Computed values

| crystal | symmetry | case | theory | result |
|---|---|---|---|---|
| Ba2F2O2 | #12 | gap: HSE06, wavelength: 589, thickness: 500 | r²SCAN with independent particles and HSE06's gap | electronic permittivity by independent particles 2.71 |
| lead zirconium sulfide PbZrS3 | #62 | - | r2SCAN meta-GGA | formation energy -1.36 eV/atom |